First-principles data

amorphous HfO2 with 6.7 OH per nm², GeH4 adsorbed, 1.19 nm² cell by r²SCAN+rVV10 (remark: one patch of a glass that a learned potential made) → closest approach of the molecule's H to any surface Hf atom 2.61 Å, net QTAIM (Bader) charge of the adsorbed species 0.01 e